With HSE06 (partly with r2SCAN force constants) + T-matrix and Boltzmann transport, we obtain for interstitial Cu in zinc-blende InP [F-43m] (charge +1, no free-carrier scattering, 1e20 defects/cm³) (remark: the same calculation in r2SCAN missed its lab check on dopants that give free carriers; the defect's scattering is probably a little low; rough, as it relaxed to another structure than r2SCAN's; that move may be an artifact of one k-point) an average inverse relaxation time for phonon-defect scattering at 0.5 THz of 0.026 ns⁻¹, an average inverse relaxation time for phonon-defect scattering at 1 THz of 1.7 ns⁻¹, an average inverse relaxation time for phonon-defect scattering at 1.5 THz of 110 ns⁻¹, an average inverse relaxation time for phonon-defect scattering at 2 THz of 52 ns⁻¹ and an average inverse relaxation time for phonon-defect scattering at 3 THz of 21 ns⁻¹.